Simulation summary

Crystal & Symmetry & Method & Formation energy from the elements [eV/atom] \\
\hline
NbOBr2 & C2/m & r²SCAN+D4 & -1.79 \\
CdH & F-43m & r2SCAN & 0.52 \\
SbAsO3 & Pbca & r²SCAN+rVV10 & -1.36 \\
Cu2ZrTeI4 & I4/m & r²SCAN+rVV10 & -0.51 \\
β-ZrNI & - & r²SCAN+rVV10 & -1.65 \\
TiPd2Pt & I4/mmm & r2SCAN & -0.76 \\
LiCu2Zn & Fm-3m & PBEsol & -0.09 \\
SrTmTl5Pb & Immm & r2SCAN & -0.27 \\
Li6Au7Al16 & Fm-3m & PBEsol & -0.34 \\
CaIr2P2 & P3221 & r²SCAN+rVV10 & -1.00 \\
Na2Sr2Hg & P4/mmm & PBEsol & -0.24 \\
RbNaHF & P4/nmm & r²SCAN+rVV10 & -1.59 \\